Relaxed structures from a DFT study of these cases:
- an As vacancy with added H near the interface of Al2O3 on As-terminated In0.5Ga0.5As(001)
- an As vacancy near the interface of Al2O3 on As-terminated In0.5Ga0.5As(001)

They can include metastable forms and reference structures, such as a clean host or a free molecule. Learned potentials proposed many of the starting structures, and made any amorphous part.

A periodic cell (Al58As55Ga24H5In24O81, charge +1, net moment 1 μB), relaxed in r2SCAN:
247
Lattice="11.849 0 0 0 11.7451 0 -0.5169 -0.4714 31.2563" pbc="T T T"
As 7.974 2.11 0.194
As 4.161 4.752 0.232
As 0.885 0.711 0.256
As 8.109 7.798 0.272
H 5.271 5.775 0.424
As 10.623 4.878 0.481
As 0.655 6.54 0.588
As 9.605 9.75 0.643
As 3.438 9.352 0.65
In 11.796 2.771 1.585
In 5.77 8.762 1.583
Ga 2.628 11.471 1.637
In 5.736 2.942 1.69
Ga 8.531 0.036 1.767
Ga 2.633 5.744 1.94
Ga 8.986 5.98 1.915
In 11.674 8.658 1.938
As 4.098 1.321 3.02
As 10.077 1.415 3.136
As 7.376 4.432 3.135
As 4.187 7.218 3.217
As 7.25 10.205 3.223
As 1.421 4.13 3.313
As 1.392 10.156 3.356
As 10.116 7.331 3.557
Ga 8.682 2.854 4.607
In 5.647 -0.058 4.658
Ga 2.844 2.74 4.695
In 5.706 5.73 4.721
Ga 2.807 8.654 4.715
In 11.576 11.648 4.703
In 11.714 5.664 4.785
Ga 8.633 8.786 4.808
As 7.316 1.378 6.103
As 1.414 1.323 6.153
As 4.16 4.215 6.19
As 10.023 4.251 6.177
As 1.448 7.194 6.192
As 7.275 7.245 6.188
As 4.13 10.169 6.169
As 10.03 10.206 6.236
Ga 8.661 -0.066 7.632
In 11.667 2.803 7.629
Ga 2.788 5.71 7.628
Ga 8.671 5.771 7.616
In 11.662 8.672 7.634
Ga 2.753 11.603 7.633
In 5.756 2.783 7.669
In 5.713 8.715 7.678
As 4.133 1.306 9.114
As 10.055 1.347 9.098
As 1.405 4.285 9.106
As 7.326 4.306 9.106
As 4.125 7.184 9.097
As 10.04 7.217 9.102
As 1.407 10.146 9.111
As 7.333 10.194 9.118
Ga 2.767 2.793 10.543
Ga 8.701 2.831 10.532
Ga 2.765 8.643 10.547
In 5.736 -0.13 10.62
In 11.652 -0.126 10.566
In 5.702 5.736 10.592
In 11.626 5.738 10.571
Ga 8.701 8.718 10.576
As 1.387 1.372 12.024
As 7.338 1.414 12.032
As 10.073 4.213 12.042
As 1.351 7.238 12.025
As 7.306 7.232 12.02
As 4.175 10.049 12.023
As 4.123 4.223 12.058
As 10.083 10.174 12.072
Ga 2.792 -0.168 13.34
Ga 2.673 5.697 13.408
Ga 8.675 5.72 13.391
Ga 8.75 -0.003 13.472
In -0.201 2.779 13.598
In 5.751 2.806 13.588
In -0.168 8.726 13.587
In 5.769 8.65 13.615
As 4.128 1.191 14.876
As 4.025 7.067 14.903
As 9.984 7.142 14.871
As 7.445 10.271 14.914
As 1.378 4.316 15.035
As 7.369 4.354 15.024
As 1.472 10.303 14.954
As 10.115 1.311 15.154
Ga 2.661 2.579 16.258
Ga 2.889 8.777 16.269
Ga 8.829 8.77 16.329
In 5.689 -0.244 16.446
Ga 8.694 2.865 16.488
In 5.643 5.712 16.469
In 11.528 5.77 16.467
In -0.11 -0.192 16.747
H 1.608 1.715 17.104
As 0.795 7.912 17.518
As 6.621 7.931 17.492
As 4.449 3.533 17.667
H 8.373 0.336 17.899
As 7.299 1.404 17.898
As 4.689 9.479 17.851
As 10.681 9.379 17.986
As 9.997 4.484 18.235
H 1.139 7.585 18.958
Al 3.004 3.991 19.433
Al 4.673 1.926 19.649
O 9.616 -0.293 19.687
O 4.69 0.248 19.828
O 1.401 4.626 19.826
O 6.851 5.882 19.829
O 0.091 1.944 19.94
Al -0.181 3.738 19.869
Al 8.618 5.692 19.93
Al 6.906 7.83 19.894
O 6.944 9.603 20.149
O 2.961 2.342 20.212
Al 10.454 1 20.388
O 8.754 7.46 20.382
Al 7.486 1.771 20.482
O 9.219 2.305 20.502
Al 8.339 10.649 20.484
O 3.799 5.169 20.58
Al 5.658 10.82 20.589
O 5.952 2.727 20.669
Al 1.575 1.361 20.804
Al 5.453 5.757 20.89
O 7.149 0.119 21.028
Al 2.122 5.823 21.086
O 5.445 7.527 21.108
O 1.211 -0.261 21.182
O 2.615 7.51 21.414
O 8.757 4.919 21.55
O 11.155 3.849 21.63
O 0.362 6.398 21.594
Al 9.811 8.228 21.642
O -0.336 8.875 21.843
O 9.123 9.859 21.852
Al 9.355 3.299 22
Al 4.112 8.354 21.997
O 4.687 10.105 21.973
O 10.584 0.692 22.176
Al 0.627 10.376 22.336
O 1.341 2.189 22.419
O 7.724 2.475 22.442
Al 6.014 3.276 22.411
O 6.235 5.082 22.384
Al 1.066 7.863 22.373
O 1.935 4.781 22.589
Al 0.144 5.044 22.652
O 4.321 2.828 22.802
Al 7.93 5.816 22.871
Al 2.658 3.249 22.966
O 9.179 7.156 22.971
O 1.931 9.405 23.011
Al -0.307 1.87 23.108
Al 9.729 10.844 23.185
Al 4.774 10.991 23.577
O 5.894 0.743 23.727
O 10.14 2.889 23.667
O 4.062 7.729 23.704
O 11.397 10.72 23.793
O 8.477 0.044 23.97
Al 7.471 1.526 23.982
O 1.164 7.349 24.086
O 3.534 0.537 24.211
O 6.263 3.119 24.31
O 8.372 4.767 24.291
O 6.12 9.989 24.316
Al 4.675 1.924 24.419
O 11.443 5.137 24.358
O 7.016 6.823 24.353
O 9.009 9.409 24.471
Al 8.756 7.681 24.635
Al 2.549 8.605 24.561
O 0.396 1.402 24.673
O 2.803 3.28 24.779
Al 5.283 7.107 24.796
Al 9.966 4.224 24.891
O 3.77 9.966 24.852
Al 7.697 10.455 24.89
Al 6.676 4.73 25.021
O 4.959 5.384 25.204
Al -0.015 -0.209 25.276
Al 0.68 6.238 25.361
Al 3.074 -0.316 25.747
Al 1.529 2.325 25.656
O 7.9 1.665 25.795
Al 3.471 4.604 25.874
O 1.387 10.728 25.897
O 2.284 5.828 26.001
O 9.57 6.992 25.96
Al 5.344 9.808 25.96
O 4.897 2.099 26.236
O 5.287 8.051 26.301
O 2.221 8.408 26.313
O 10.52 0.267 26.397
O 9.814 3.495 26.477
O 7.134 10.186 26.532
O 2.496 1.189 26.551
Al 9.489 1.726 26.637
O 0.721 3.463 26.587
Al 6.551 2.431 26.687
O 6.821 4.204 26.691
O 4.5 11.088 26.879
O 0.203 6.822 26.959
O 11.128 9.342 27.229
Al 10.442 7.668 27.332
Al 1.126 9.555 27.322
O 3.442 3.862 27.514
Al 2.061 6.972 27.522
Al 3.534 2.059 27.692
Al 10.711 10.953 27.905
Al 5.162 7.623 28.053
O 3.797 6.52 28.229
Al 7.78 9.992 28.173
O 6.915 2.042 28.341
Al 1.042 3.633 28.262
Al 6.747 4.91 28.311
O 8.56 8.435 28.256
O 9.39 1.958 28.403
Al 9.675 3.741 28.352
O 6.581 6.647 28.441
O 0.537 11.17 28.36
O 9.091 11.163 28.547
O 1.765 8.48 28.662
Al 4.809 11.185 28.657
O 1.922 2.162 28.837
O 8.44 4.948 28.773
O 1.628 5.333 28.788
O 4.699 9.159 28.794
O 4.545 1.318 28.943
O 11.29 4.127 28.886
O 10.326 6.788 28.914
Al 3.607 4.915 29.025
O 6.623 11.124 28.965
Al 8.445 6.877 29.148
Al 7.996 0.803 29.151
O 5.436 4.115 29.177
O 3.03 11.057 29.217
Al 1.593 0.444 29.429
Al -0.134 5.784 29.464
Al 3.053 9.294 29.604
Al 5.756 2.386 29.685
H 9.526 9.496 30.473

A periodic cell (Al58As55Ga24H5In24O81), relaxed in r2SCAN:
247
Lattice="11.849 0 0 0 11.7451 0 -0.5169 -0.4714 31.2563" pbc="T T T"
As 0.874 0.704 0.243
As 7.968 2.108 0.172
As 4.16 4.752 0.23
As 8.103 7.801 0.259
H 5.269 5.775 0.421
As 10.619 4.876 0.476
As 0.652 6.539 0.586
As 3.426 9.348 0.645
As 9.601 9.751 0.631
In 11.789 2.766 1.579
In 5.76 8.76 1.579
Ga 2.618 11.469 1.631
In 5.736 2.938 1.679
Ga 8.525 0.037 1.755
Ga 2.63 5.742 1.938
Ga 8.979 5.979 1.906
In 11.668 8.659 1.932
As 4.093 1.318 3.012
As 10.069 1.411 3.132
As 7.37 4.431 3.129
As 4.182 7.215 3.216
As 7.246 10.205 3.215
As 1.416 4.126 3.307
As 1.385 10.156 3.354
As 10.109 7.329 3.55
Ga 8.677 2.852 4.607
In 5.641 -0.06 4.656
Ga 2.838 2.737 4.693
In 5.702 5.727 4.722
Ga 2.8 8.653 4.718
In 11.568 11.648 4.707
In 11.709 5.662 4.783
Ga 8.627 8.783 4.806
As 7.309 1.377 6.101
As 1.408 1.324 6.152
As 4.155 4.21 6.188
As 10.019 4.248 6.176
As 1.441 7.191 6.192
As 7.27 7.245 6.187
As 4.125 10.168 6.169
As 10.023 10.201 6.236
Ga 8.654 -0.07 7.638
In 11.663 2.803 7.639
Ga 2.782 5.706 7.634
Ga 8.668 5.77 7.621
In 11.656 8.669 7.644
Ga 2.746 11.603 7.638
In 5.748 2.779 7.677
In 5.71 8.715 7.685
As 4.124 1.303 9.119
As 10.053 1.339 9.098
As 1.401 4.284 9.115
As 7.323 4.303 9.106
As 4.121 7.182 9.096
As 10.035 7.213 9.108
As 1.401 10.146 9.113
As 7.326 10.196 9.125
Ga 8.698 2.824 10.537
In 5.724 -0.132 10.639
In 11.647 -0.132 10.585
Ga 2.756 2.785 10.562
In 5.7 5.735 10.598
In 11.626 5.741 10.592
Ga 2.76 8.64 10.556
Ga 8.703 8.724 10.591
As 1.383 1.361 12.043
As 7.335 1.411 12.035
As 10.078 4.196 12.043
As 7.302 7.233 12.022
As 1.341 7.257 12.037
As 4.161 10.046 12.037
As 4.117 4.227 12.061
As 10.079 10.172 12.092
Ga 2.669 5.712 13.409
Ga 8.685 5.716 13.381
Ga 2.754 11.538 13.388
Ga 8.766 0.023 13.502
In 11.621 2.741 13.632
In 5.751 2.806 13.589
In 5.764 8.65 13.628
In -0.146 8.765 13.638
As 4.128 1.19 14.871
As 4.011 7.079 14.92
As 9.993 7.133 14.857
As 7.456 10.255 14.92
As 1.381 4.312 15.015
As 7.367 4.37 15.016
As 1.412 10.366 15.057
As 10.16 1.237 15.212
Ga 2.696 2.616 16.256
Ga 8.844 8.743 16.348
Ga 2.848 8.792 16.283
Ga 8.709 2.837 16.419
In 5.674 11.472 16.427
In 5.652 5.735 16.477
In 11.539 5.766 16.459
In 0.016 -0.057 17.142
H 1.677 1.802 17.169
As 0.768 7.894 17.549
As 6.609 7.938 17.515
As 4.489 3.564 17.66
H 8.36 0.317 17.866
As 7.296 1.396 17.852
As 4.671 9.478 17.874
As 10.624 9.316 18.004
As 10.015 4.499 18.251
H 1.126 7.512 18.974
Al 3.025 4.004 19.413
Al 4.691 1.94 19.628
O 9.612 -0.277 19.717
O 4.681 0.265 19.836
O 1.43 4.646 19.83
O 6.887 5.872 19.843
O 0.121 2.001 19.937
Al -0.155 3.782 19.882
Al 8.66 5.711 19.945
Al 6.917 7.817 19.913
O 2.98 2.353 20.179
O 6.942 9.588 20.169
Al 10.464 1.072 20.275
Al 7.492 1.758 20.391
O 9.201 2.347 20.459
O 8.737 7.473 20.464
Al 8.333 10.634 20.472
O 3.821 5.163 20.587
Al 5.646 10.811 20.559
O 5.981 2.727 20.657
Al 1.598 1.36 20.767
Al 5.48 5.735 20.887
O 7.149 0.122 20.991
Al 2.147 5.822 21.09
O 5.458 7.504 21.124
O 1.171 -0.249 21.163
O 2.621 7.511 21.418
O 8.812 4.905 21.555
O 0.372 6.381 21.594
O 11.213 3.783 21.699
Al 9.777 8.265 21.734
O -0.345 8.861 21.856
O 9.126 9.926 21.901
Al 9.348 3.266 22.017
Al 4.128 8.342 21.995
O 4.685 10.098 21.958
O 10.564 0.855 22.111
Al 0.634 10.362 22.31
O 1.409 2.186 22.387
Al 6.05 3.247 22.409
O 6.266 5.058 22.379
Al 1.061 7.854 22.369
O 7.747 2.45 22.468
O 1.963 4.789 22.601
Al 0.174 5.051 22.675
O 4.352 2.821 22.792
Al 7.95 5.782 22.854
Al -0.269 2.017 23.043
Al 2.697 3.254 22.95
O 9.149 7.14 23.024
O 1.923 9.403 23.006
Al 9.792 11.164 22.966
Al 4.79 10.987 23.561
O 5.908 0.737 23.724
O 10.133 2.912 23.703
O 4.058 7.724 23.705
O 11.362 10.801 23.701
O 8.5 0.006 23.973
Al 7.486 1.502 23.999
O 1.165 7.345 24.084
O 3.547 0.538 24.196
O 6.267 3.118 24.326
O 8.374 4.755 24.282
O 6.127 9.974 24.293
Al 4.69 1.921 24.413
O -0.382 5.135 24.37
O 6.981 6.732 24.432
Al 2.549 8.61 24.549
O 0.398 1.446 24.614
Al 8.727 7.547 24.735
O 8.971 9.233 24.697
O 2.808 3.279 24.767
Al 5.251 7.092 24.823
O 3.771 9.969 24.831
Al 9.963 4.266 24.92
Al 7.736 10.371 24.868
Al 6.669 4.761 25.007
Al -0.026 -0.17 25.205
O 4.926 5.37 25.209
Al 0.686 6.242 25.369
Al 1.525 2.332 25.633
Al 3.059 -0.318 25.72
O 7.912 1.665 25.79
O 1.356 10.732 25.841
Al 3.456 4.593 25.875
Al 5.347 9.823 25.943
O 2.288 5.835 26.009
O 9.595 6.784 26.004
O 4.893 2.092 26.233
O 5.27 8.065 26.307
O 2.219 8.419 26.3
O 10.538 0.285 26.367
O 2.481 1.185 26.53
O 9.815 3.503 26.492
O 7.091 10.236 26.52
Al 9.498 1.735 26.627
O 0.729 3.467 26.579
Al 6.554 2.447 26.657
O 6.817 4.219 26.68
O 4.467 11.079 26.874
O 0.218 6.823 26.971
O 11.118 9.317 27.207
Al 10.437 7.634 27.32
Al 1.111 9.556 27.293
O 3.431 3.852 27.515
Al 2.065 6.984 27.521
Al 3.53 2.045 27.674
Al 10.705 10.94 27.853
Al 5.155 7.631 28.056
Al 7.773 9.991 28.132
O 3.791 6.524 28.234
O 8.552 8.422 28.205
O 6.912 2.044 28.314
Al 1.041 3.627 28.256
Al 6.741 4.913 28.302
O 0.53 11.155 28.331
O 9.389 1.954 28.399
Al 9.669 3.742 28.352
O 6.572 6.65 28.438
O 9.088 11.158 28.503
O 1.761 8.489 28.647
Al 4.804 11.18 28.647
O 1.911 2.148 28.824
O 8.432 4.948 28.776
O 1.629 5.322 28.795
O 4.691 9.163 28.804
O 4.542 1.313 28.931
O 11.288 4.124 28.882
O 10.323 6.789 28.922
Al 3.599 4.912 29.021
O 6.623 11.118 28.958
Al 7.991 0.797 29.121
Al 8.44 6.877 29.133
O 5.431 4.115 29.169
O 3.021 11.06 29.217
Al 1.577 0.434 29.41
Al -0.134 5.78 29.462
Al 3.04 9.3 29.6
Al 5.757 2.383 29.66
H 9.52 9.5 30.459

A periodic cell (Al58As55Ga24H5In24O81, charge +4), relaxed in HSE06:
247
Lattice="11.849 0 0 0 11.7451 0 -0.5169 -0.4714 31.2563" pbc="T T T"
As 7.99 2.132 0.21
As 4.185 4.776 0.237
As 0.842 0.715 0.259
As 8.108 7.838 0.276
H 5.295 5.809 0.36
As 10.708 4.974 0.465
As 0.735 6.626 0.589
As 9.611 9.776 0.632
As 3.414 9.36 0.672
In -0.022 2.826 1.542
In 5.774 8.82 1.554
Ga 2.637 11.519 1.607
In 5.749 2.985 1.689
Ga 8.548 0.082 1.752
Ga 2.678 5.805 1.942
Ga 9.011 6.04 1.881
In 11.7 8.729 1.915
As 4.11 1.371 2.996
As 10.106 1.481 3.098
As 7.407 4.484 3.096
As 4.229 7.283 3.202
As 7.259 10.258 3.191
As 1.437 4.186 3.28
As 1.411 10.221 3.338
As 10.148 7.388 3.523
In 5.668 0.004 4.617
Ga 8.714 2.917 4.564
In 11.601 -0.019 4.658
Ga 2.867 2.807 4.657
In 11.742 5.726 4.738
In 5.753 5.797 4.678
Ga 2.833 8.723 4.681
Ga 8.658 8.854 4.756
As 1.429 1.401 6.117
As 7.333 1.45 6.057
As 4.189 4.3 6.142
As 10.049 4.329 6.141
As 1.463 7.267 6.149
As 7.301 7.321 6.15
As 4.154 10.248 6.139
As 10.053 10.287 6.186
Ga 2.775 -0.048 7.579
Ga 8.681 0.016 7.571
In 5.79 2.877 7.598
In 11.695 2.888 7.572
Ga 2.819 5.801 7.567
Ga 8.7 5.856 7.562
In 5.743 8.797 7.62
In 11.682 8.758 7.559
As 10.074 1.442 9.047
As 10.064 7.319 9.05
As 4.16 1.423 9.056
As 1.426 4.383 9.052
As 7.343 4.398 9.06
As 4.152 7.281 9.054
As 1.415 10.237 9.05
As 7.355 10.28 9.073
In 5.752 -0.023 10.52
In 11.658 -0.042 10.482
Ga 2.813 2.927 10.471
Ga 8.733 2.938 10.462
In 5.734 5.84 10.526
In 11.644 5.833 10.482
Ga 2.787 8.761 10.464
Ga 8.721 8.805 10.514
As 1.404 1.484 11.921
As 1.362 7.345 11.943
As 7.348 1.516 11.959
As 10.093 4.337 11.992
As 4.152 4.357 12.038
As 7.328 7.329 11.98
As 4.194 10.179 11.951
As 10.11 10.268 12.032
Ga 2.809 -0.016 13.215
Ga 8.69 5.82 13.348
Ga 2.714 5.882 13.343
Ga 8.727 0.075 13.369
In -0.141 2.9 13.46
In 5.824 2.947 13.51
In -0.148 8.785 13.503
In 5.781 8.779 13.506
As 4.168 1.291 14.807
As 9.999 7.243 14.86
As 4.039 7.285 14.865
As 1.56 10.386 14.863
As 7.428 10.377 14.859
As 10.08 1.515 15.009
As 1.339 4.484 14.967
As 7.362 4.516 15.016
Ga 3.123 3.148 15.898
In 11.385 11.334 16.153
Ga 2.921 8.92 16.323
Ga 8.771 8.854 16.266
In 5.718 -0.118 16.401
In 5.592 5.907 16.421
Ga 8.691 3.023 16.455
In 11.523 5.905 16.489
As 0.796 8.066 17.502
As 6.627 8.066 17.535
As 4.66 3.724 17.628
H 8.517 0.387 17.735
As 7.406 1.42 17.808
As 10.698 9.549 17.901
As 4.768 9.673 17.919
As 10.033 4.504 18.218
H 1.083 7.804 18.966
Al 3.065 4.028 19.321
O 0.113 1.906 19.796
Al -0.142 3.745 19.832
O 1.438 4.637 19.766
O 6.878 5.848 19.793
O 9.595 11.354 19.827
Al 8.634 5.635 19.924
Al 6.915 7.778 19.924
O 2.917 2.393 20.126
Al 7.52 1.651 20.259
O 6.937 9.524 20.289
O 4.44 0.235 20.436
Al 10.509 0.929 20.357
O 8.782 7.398 20.373
O 9.242 2.148 20.627
O 3.815 5.135 20.57
Al 8.306 10.585 20.64
Al 5.597 10.719 20.648
Al 1.551 1.414 20.733
Al 4.514 1.883 20.739
O 6.111 2.675 20.724
Al 5.485 5.677 20.856
H 2.446 10.992 20.934
O 7.094 0.089 20.974
O 1.565 11.381 21.046
Al 2.128 5.82 21.072
O 5.458 7.43 21.116
O 2.603 7.521 21.419
O 8.78 4.831 21.532
O 11.205 3.801 21.587
O 0.36 6.399 21.57
Al 9.763 8.122 21.673
O 11.422 8.892 21.789
O 11.254 0.493 21.952
Al 4.151 8.227 22.039
O 9.034 9.722 22.004
Al 9.372 3.227 22.05
O 4.68 9.957 22.054
O 6.268 5.015 22.345
Al 1.021 7.919 22.335
Al 0.389 10.499 22.32
O 1.449 2.155 22.365
O 4.319 2.658 22.432
Al 6.158 3.216 22.483
O 1.946 4.759 22.565
Al 0.152 5.033 22.624
O 7.812 2.439 22.673
Al 2.728 3.252 22.905
Al 7.929 5.685 22.863
O 9.092 7.078 23.017
O 1.733 9.504 23.003
Al -0.172 1.815 23.074
O 10.257 2.768 23.621
Al 9.548 10.315 23.555
Al 4.731 10.911 23.629
O 5.879 0.698 23.74
O 3.998 7.669 23.73
O 11.218 10.639 23.885
Al 7.505 1.319 24.02
O 1.101 7.351 24.034
O 8.431 -0.198 24.089
O 3.539 0.484 24.226
O 6.021 3.16 24.292
O 8.375 4.657 24.281
O 11.422 5.103 24.312
O 6.027 9.927 24.426
Al 4.67 1.854 24.527
O 6.936 6.641 24.452
O 0.484 1.288 24.617
Al 2.427 8.616 24.552
O 2.969 3.171 24.691
Al 8.635 7.418 24.748
O 8.818 9.166 24.696
Al 9.992 4.129 24.884
Al 5.177 7.034 24.861
O 3.682 9.912 24.864
Al 6.619 4.708 25.051
Al 7.559 10.319 25.088
Al -0.058 -0.25 25.314
O 4.893 5.337 25.262
Al 0.652 6.23 25.329
Al 1.598 2.254 25.591
Al 3.023 -0.376 25.772
O 7.861 1.614 25.783
Al 3.431 4.556 25.902
O 1.338 10.675 25.906
O 2.242 5.777 25.95
O 9.536 6.799 26.028
Al 5.211 9.717 26.058
O 4.905 1.992 26.303
O 5.201 7.971 26.343
O 2.133 8.348 26.291
O 10.486 0.225 26.415
O 2.5 1.143 26.539
O 0.788 3.428 26.467
O 9.817 3.397 26.456
Al 9.446 1.66 26.669
Al 6.537 2.375 26.739
O 6.81 4.138 26.696
O 6.985 10.078 26.683
O 0.168 6.772 26.928
O 4.409 11.026 26.922
O 11.065 9.271 27.22
Al 1.063 9.486 27.332
Al 10.413 7.574 27.358
O 3.391 3.787 27.511
Al 2.001 6.908 27.524
Al 3.496 1.987 27.741
Al 10.654 10.873 27.924
Al 5.109 7.546 28.101
Al 1.031 3.584 28.176
O 3.741 6.448 28.221
Al 6.715 4.855 28.326
O 8.541 8.365 28.281
Al 7.715 9.905 28.294
O 9.344 1.909 28.414
O 6.886 1.96 28.37
Al 9.643 3.683 28.354
O 0.48 11.09 28.364
O 6.539 6.585 28.467
O 9.029 11.107 28.545
O 1.731 8.42 28.65
Al 4.762 11.133 28.709
O 1.871 2.096 28.792
O 11.278 4.039 28.813
O 8.407 4.882 28.784
O 1.585 5.263 28.764
O 4.65 9.098 28.804
O 10.308 6.703 28.931
O 4.507 1.258 28.992
Al 3.553 4.854 29.031
O 6.573 11.062 29.066
Al 7.957 0.742 29.201
O 5.397 4.04 29.153
Al 8.434 6.812 29.182
O 2.974 11.005 29.224
Al 1.534 0.388 29.428
Al -0.191 5.665 29.52
Al 2.996 9.244 29.611
Al 5.727 2.333 29.712
H 9.533 9.509 30.46

A periodic cell (Al58As55Ga24H5In24O81, charge +4), relaxed in HSE06:
247
Lattice="11.849 0 0 0 11.7451 0 -0.5169 -0.4714 31.2563" pbc="T T T"
As 0.868 0.71 0.241
As 8.019 2.093 0.216
As 4.205 4.77 0.246
As 8.127 7.828 0.268
H 5.314 5.803 0.382
As 10.71 4.957 0.471
As 0.736 6.608 0.585
As 9.624 9.765 0.632
As 3.434 9.358 0.67
In -0.012 2.811 1.541
In 5.791 8.808 1.553
Ga 2.651 11.514 1.604
In 5.763 2.978 1.694
Ga 8.562 0.062 1.763
Ga 2.684 5.795 1.941
Ga 9.023 6.033 1.886
In 11.713 8.719 1.91
As 4.118 1.367 2.999
As 10.118 1.469 3.105
As 7.417 4.478 3.102
As 4.233 7.278 3.203
As 7.264 10.247 3.199
As 1.441 4.178 3.282
As 1.419 10.217 3.335
As 10.156 7.388 3.525
In 5.672 -0.002 4.62
Ga 8.724 2.912 4.567
In 11.61 -0.028 4.665
Ga 2.872 2.804 4.66
In 11.745 5.722 4.738
In 5.755 5.79 4.68
Ga 2.838 8.72 4.682
Ga 8.663 8.849 4.763
As 1.431 1.401 6.124
As 7.333 1.45 6.06
As 4.188 4.299 6.149
As 10.05 4.33 6.147
As 4.153 10.249 6.147
As 1.462 7.266 6.152
As 7.301 7.318 6.154
As 10.053 10.287 6.194
Ga 2.775 -0.046 7.588
Ga 8.679 0.019 7.575
In 5.789 2.874 7.602
In 11.696 2.89 7.578
Ga 2.816 5.802 7.572
Ga 8.699 5.857 7.568
In 5.743 8.797 7.624
In 11.681 8.755 7.564
As 4.155 1.431 9.07
As 10.066 1.45 9.052
As 1.419 4.391 9.064
As 7.336 4.401 9.066
As 4.145 7.286 9.058
As 10.059 7.324 9.06
As 1.408 10.241 9.056
As 7.349 10.288 9.081
In 5.744 -0.019 10.532
In 11.647 -0.036 10.482
Ga 2.806 2.938 10.484
Ga 8.725 2.945 10.471
In 5.725 5.844 10.528
In 11.637 5.841 10.496
Ga 2.779 8.763 10.468
Ga 8.715 8.816 10.521
As 1.387 1.492 11.925
As 7.337 1.525 11.969
As 10.077 4.352 12.005
As 7.312 7.343 11.98
As 1.351 7.362 11.96
As 4.179 10.181 11.96
As 10.102 10.282 12.043
As 4.138 4.381 12.056
Ga 2.783 -0.017 13.216
Ga 8.717 0.087 13.381
Ga 8.675 5.847 13.354
Ga 2.698 5.906 13.37
In -0.154 2.912 13.464
In 5.814 2.966 13.514
In -0.155 8.807 13.522
In 5.763 8.779 13.515
As 4.139 1.302 14.785
As 4.017 7.316 14.915
As 9.987 7.267 14.87
As 1.545 10.41 14.905
As 7.417 10.369 14.859
As 10.068 1.534 15.015
As 1.317 4.504 14.976
As 7.34 4.55 15.015
Ga 3.091 3.148 15.893
In 11.363 11.365 16.193
Ga 8.764 8.869 16.293
In 5.697 -0.105 16.354
Ga 8.692 3.074 16.443
Ga 2.871 8.93 16.389
In 5.564 5.907 16.451
In 11.504 5.929 16.501
As 4.627 3.693 17.632
As 0.755 8.086 17.555
As 6.631 8.06 17.566
H 8.445 0.431 17.67
As 7.338 1.47 17.707
As 10.663 9.585 17.943
As 4.816 9.708 17.968
As 10.016 4.532 18.207
H 1.043 7.818 19.015
Al 3.026 3.957 19.329
O 9.489 -0.247 19.736
O 0.018 1.95 19.796
Al -0.18 3.768 19.835
O 1.425 4.608 19.764
O 6.884 5.813 19.811
Al 6.955 7.719 19.945
Al 8.643 5.599 19.975
Al 7.439 1.66 20.131
O 2.831 2.315 20.161
O 7.006 9.45 20.32
Al 10.356 1.075 20.353
O 8.814 7.367 20.376
O 4.34 0.179 20.493
O 9.072 2.321 20.473
Al 5.61 10.574 20.538
H 3.451 -0.213 20.582
O 3.816 5.044 20.576
Al 8.306 10.611 20.58
O 6.025 2.619 20.726
O 6.975 0.065 20.796
Al 1.38 1.391 20.806
Al 4.419 1.909 20.809
Al 5.471 5.648 20.863
O 1.371 -0.289 21.149
Al 2.132 5.749 21.08
O 5.449 7.405 21.096
O 2.636 7.43 21.406
O 11.148 3.84 21.573
O 8.744 4.843 21.594
O 0.374 6.355 21.573
Al 9.828 8.127 21.653
O -0.332 8.835 21.822
O 9.143 9.774 21.898
O 10.732 0.871 22.047
Al 9.349 3.209 22.036
Al 4.142 8.203 22.033
O 4.714 9.931 22.008
Al 0.639 10.363 22.291
O 1.338 2.195 22.416
O 6.239 4.997 22.361
Al 1.082 7.821 22.36
O 4.269 2.623 22.47
Al 6.158 3.203 22.482
O 1.932 4.737 22.595
Al 0.122 5.013 22.646
O 7.801 2.433 22.665
Al 7.904 5.74 22.905
Al 2.671 3.22 22.954
O 9.182 7.077 22.989
O 1.915 9.367 22.991
Al -0.288 1.897 23.152
Al 9.685 10.462 23.405
Al 4.785 10.877 23.605
O 5.903 0.679 23.714
O 10.201 2.926 23.69
O 4.056 7.638 23.729
O 11.382 10.733 23.741
O 8.492 -0.154 24.014
Al 7.524 1.328 24.012
O 1.168 7.305 24.063
O 3.565 0.445 24.21
O 6.014 3.12 24.29
O 8.31 4.707 24.346
O 11.434 5.134 24.348
O 7.009 6.8 24.33
O 6.118 9.914 24.376
Al 4.681 1.817 24.526
Al 2.532 8.544 24.561
O 8.995 9.249 24.579
O 0.457 1.359 24.665
O 2.995 3.163 24.725
Al 8.735 7.507 24.681
Al 5.29 7.059 24.832
Al 9.957 4.234 24.933
O 3.769 9.883 24.86
Al 7.675 10.32 24.997
Al 6.627 4.62 25.081
Al 0.007 -0.237 25.266
O 4.978 5.36 25.266
Al 0.698 6.199 25.353
Al 1.616 2.262 25.636
O 7.897 1.602 25.777
Al 3.078 11.338 25.764
Al 3.501 4.562 25.91
O 1.384 10.659 25.872
O 2.299 5.766 25.971
O 9.582 6.827 25.979
Al 5.32 9.722 26.023
O 4.946 1.939 26.302
O 5.289 7.977 26.335
O 2.204 8.338 26.301
O 10.521 0.205 26.367
O 2.54 1.119 26.534
O 0.827 3.444 26.515
O 9.83 3.429 26.483
Al 9.5 1.669 26.642
O 7.107 10.084 26.607
O 6.813 4.081 26.726
Al 6.572 2.314 26.763
O 0.215 6.759 26.946
O 4.484 11.001 26.907
O 11.115 9.26 27.205
Al 10.446 7.572 27.345
Al 1.111 9.474 27.316
O 3.474 3.774 27.51
Al 2.055 6.9 27.531
Al 3.545 1.968 27.734
Al 10.708 10.871 27.884
Al 5.16 7.538 28.089
Al 1.066 3.572 28.217
O 3.794 6.435 28.222
O 8.586 8.34 28.247
Al 7.786 9.893 28.24
Al 6.748 4.824 28.345
O 0.531 11.089 28.334
O 6.939 1.932 28.392
O 9.4 1.884 28.398
Al 9.683 3.666 28.368
O 6.58 6.56 28.462
O 9.096 11.085 28.538
O 1.767 8.41 28.65
Al 4.813 11.102 28.694
O 1.927 2.086 28.796
O 8.442 4.863 28.79
O 1.638 5.249 28.78
O 4.692 9.081 28.811
O 11.315 4.03 28.851
O 10.337 6.688 28.914
O 4.556 1.231 28.985
Al 3.603 4.839 29.035
O 6.632 11.029 29.021
Al 8.019 0.712 29.197
O 5.441 4.014 29.192
Al 8.464 6.795 29.167
O 3.018 10.989 29.206
Al 1.58 0.372 29.416
Al -0.147 5.674 29.505
Al 3.036 9.231 29.607
Al 5.768 2.299 29.726
H 9.534 9.518 30.461
